Mg1 O6 Sc2 Sn1 (space group R3, #146), Ag_Mg defect, 1 out of 4
functional: r2SCANh
calculated width of the largest electronic gap close to EF: 3.205 eV
calculated energy separation between the highest filled and lowest empty states: 0.000 eV
total magnetic moment per cell: 1 μB
maximum local spin moment: 0.453 μB

Mg11PbNb4Ir16 (space group I4/mmm)
functional: r²SCAN
lattice constant a: 8.820 Å
c: 12.57 Å

C1 K1 N1 Se1 (space group P21/c, #14), Cs_K defect, 1 out of 8
functional: B1WC
calculated width of the largest electronic gap close to EF: 4.798 eV
calculated energy separation between the highest filled and lowest empty states: 4.798 eV

SrAuAs (space group P-6m2), Hg substituting for Au (site 2 of 2), 1 in 12
functional: vdW-DF3-opt2
density of electronic states g(E) within roughly 0.4 eV on either side of the Fermi level: 0.181 states/eV per atom

N1 Ti2 Zn1 (space group P63/mmc, #194), W_Ti defect, 1 out of 16
functional: PET-OMAD-S (machine-learned potential)
substitutional energy: 2.0 eV

Co1 Hf1 In1 Ni1 (space group F-43m, #216)
functional: r2SCAN+rVV10
net magnetic moment μ: 0.5 μ_B/atom

Ge2 Si1 Sn1 (space group Amm2, #38), neutral H_i defect, 32-atom host supercell, chemical potentials taken from the elemental phases
functional: r2SCAN+SOC
remark: doubtful: it includes the strain energy of another functional's geometry
formation energy E_f: 1.4 eV

Al4 Co1 Cu3(110) surface (space group P4/mmm, #123), 10.3 Å slab
functional: r²SCAN
calculated band-gap energy: 0.0 eV

Al2 C2 Cr3 W1(11-20) surface (space group P3m1, #156), 4.3 Å slab
functional: GGA-PBEsol
E_surf: 2.9 J/m²

Ag2 Cd1 Se4 Sn1 (space group Fmm2, #42)
functional: PET-OMat-S (machine-learned potential)
average volume per atom: 29 Å^3/atom

hexagonal YSi2, Sb_Y defect, 1 out of 8
functional: HSE12+SOC
density of electronic states g(E) within roughly 0.4 eV on either side of the Fermi level: 0.436 states/eV per atom

S7 Se1 Zr4 (space group Cm, #8), freestanding sheet, 3 ML
functional: TASK
hole effective mass (harmonic mean over directions): 0.302 m_0

As1 La2 Ni2 P1(11-20) surface (space group P-6m2, #187), 6.1 Å slab
functional: GGA-PBEsol
E_surf: 1.4 J/m²

In1 Mg1 Sc2 (space group P4/mmm, #123), Hg_In defect, 1 out of 8
functional: GGA-PBEsol
density of electronic states g(E) within roughly 0.4 eV on either side of the Fermi level: 0.890 states/eV per atom

In1 Mg5 Rh4(110) surface (space group P4/mmm, #123), 8.8 Å slab
functional: GGA-PBEsol
E_surf: 1.5 J/m²

Co2 Ni1 Si4 Ti2 (space group P-3m1, #164)
functional: HSE06
bulk elastic modulus: 178 GPa

N1 Ni1 Si1 Y1(100) surface (space group P4/nmm, #129), 3.6 Å slab
functional: r2SCAN+rVV10
calculated band-gap energy: 0.0 eV

Hf2 Si2 Ti1 (space group P4/mbm, #127)
functional: r²SCAN
density of electronic states g(E) within roughly 0.4 eV on either side of the Fermi level: 0.722 states/eV per atom
G_Hill: 110.3 GPa
Young's modulus E in the Hill approximation: 267.2 GPa
elastic stiffness c11: 302.3 GPa
elastic stiffness c12: 69.65 GPa
elastic stiffness c13: 101.8 GPa

C1 F1 La1 N2 (space group Cmcm, #63)
functional: BEEF-vdW
calculated width of the largest electronic gap close to EF: 2.728 eV
calculated energy separation between the highest filled and lowest empty states: 2.728 eV

Ni5 Pd7 (space group C2/m, #12)
functional: MACE-MPA-0 (machine-learned potential)
remark: without LO-TO splitting
highest Γ-point phonon frequency: 235 cm^-1

Bi1 Cu1 S3 Sr1(010) surface (space group P21/m, #11), 7.9 Å slab
functional: optB86b-vdW
remark: doubtful: it includes the strain energy of another functional's geometry
E_surf: 0.7 J/m²

Cu1 Ga2 Sc2 (space group P4/mbm, #127)
functional: HSE06
remark: doubtful: it includes the strain energy of another functional's geometry
formation energy per atom: -0.6 eV per atom

Sc5Ge3 (space group P63/mcm), Ag substituting for Sc (15-fold site), 1 in 20
functional: PET-OMAD-S (machine-learned potential)
substitutional energy: 1.6 eV

Ga1 Pt2 Ti1 (space group P63/mmc, #194)
functional: GGA-PBEsol
bulk elastic modulus: 203 GPa

Nb1 O4 Rh1(001) surface (space group P2/c, #13), 12.8 Å slab
functional: HSE06
calculated band-gap energy: 1.8 eV

Cd5 Se6 Zn1(10-10) surface (space group P31m, #157), 19.1 Å slab
functional: HSE06
ionisation energy: 6.2 eV

Al1 Ca6 Ga1, (100) slab, t_film ≈ 13 Å, surface ∥ parent {110}_tet, Zn replacing the outermost Al
functional: GGA-PBEsol
electron work function: 2.9 eV

Al1 In1 Se2 (space group Cm, #8)
functional: LDA
calculated band-gap energy: 1.1 eV

Au1 Br4 Tl1 (space group C2/m, #12)
functional: MN12-SX
calculated energy separation between the highest filled and lowest empty states: 1.769 eV

In4 Mg1 Sr5 (space group P4/mmm, #123)
functional: HSE06
remark: doubtful: it includes the strain energy of another functional's geometry
formation energy per atom: -0.4 eV per atom

As2 In7 Sb5 (space group C2/m, #12), Ge_As defect, 1 out of 6
functional: HSE06
density of electronic states g(E) within roughly 0.4 eV on either side of the Fermi level: 0.454 states/eV per atom

Au1 P1 Sr1(11-20) surface (space group P-6m2, #187), 6.4 Å slab
functional: r2SCAN+SOC
CBM depth below vacuum: 3.7 eV